Computed values

compound; space group; measured; theory; bulk modulus [GPa]
Ga2SrB2O7; Cmcm; -; r2SCAN; 92
Zr2Cu2GeSi; Cmcm; -; r2SCAN; 146
wurtzite indium(III) phosphide; -; InP (cubic, F-43m): bulk modulus = 71 GPa; r2SCAN+rVV10; 70
CoPd2; I4/mmm; -; r2SCAN; 177
Pd10Mn9Ge8; R3; -; r2SCAN; 128
Al19Cu6Se32; P-42m; -; r2SCAN; 49
Sn8AlPt12Sb3Te12; P1; -; r2SCAN+rVV10; 111
diamond-cubic germanium; Fd-3m; bulk modulus = 74.9 GPa (diamond, 0 K); r2SCAN; 71
tantalum diarsenide; C2/m; -; r2SCAN; 144
Ni25Y3; P-3m1; -; r2SCAN; 169
BiLi7S2; I4_1md; -; r2SCAN+rVV10; 35
Fe12CN2; C2/c; -; r2SCAN; 167
SrZnBeO3; Cc; -; r2SCAN; 127
Sr4Zn2O; P4/nmm; -; r2SCAN; 30
Al3CuTi5; P6_3/mcm; -; r2SCAN; 118
Na3Ru4O12; R-3; -; r2SCAN; 73